When a nearest-neighbor V(Al)–Hf(Al) pair in corundum (Al2O3) (charge -3, spin 1/2, about C1 symmetry, nucleus: Al with 6 O at 1.81 to 2.00 Å, 3.42 Å from the atom with the most spin) is calculated with PBEsol on HSE06 geometries (remark: the sign means little, as η is near 1), the ²⁷Al nuclear quadrupole coupling constant (NQCC) is 3.19 MHz. We ran DD-PBE0 on HSE06 geometries on a nearest-neighbor V(N)–Ge(Al) pair in wurtzite AlN (P63mc, no. 186) (charge -1, spin 1/2, about Cs symmetry, nucleus: Al with 3 N at 1.92 to 1.96 Å, 2.77 Å from the atom with the most spin, mean of 2 alike) (remark: this charge is never the stable one) and found that its ²⁷Al nuclear quadrupole coupling constant (NQCC) is 5.74 MHz and its net unpaired spin inside the atomic Voronoi polyhedron is 0.177 electrons.